| Compound | Symmetry | Theory | Remark | Mixing enthalpy with respect to C2/m Nb2Te3 and C2/m Nb2S3 [meV/atom] |
|---|---|---|---|---|
| Nb2TeS2 | Cm | r2SCAN | doubtful: it includes the strain energy of another functional's geometry | 55.58 |